First-principles data

| compound | system | method | remark | result |
|---|---|---|---|---|
| N_O point defect close to the interface of amorphous HfO<sub>2</sub> on amorphous SiO<sub>2</sub> | 1.3 Å deep in the a-HfO<sub>2</sub> layer measured from interface 1, bonded to 3 Hf | TASK | one site in one model; a metastable level in HSE06; the same calculation in HSE06 missed its lab check | 0/-1 CTL referenced to the VBM of amorphous HfO<sub>2</sub> 1.27 eV |
| V_O defect in the interface region of a-HfO<sub>2</sub> on a-Al<sub>2</sub>O<sub>3</sub> | z = 5.0 Å into amorphous Al<sub>2</sub>O<sub>3</sub>, with z = 0 at interface 1 | HSE06 | one site in one model; includes a wider rearrangement of the stack; a lower state of another sort isn't counted; an unsure charge correction; a lower structure may be missing; this method missed its lab check | +2/0 CTL referenced to the VBM of amorphous HfO<sub>2</sub> 3.54 eV |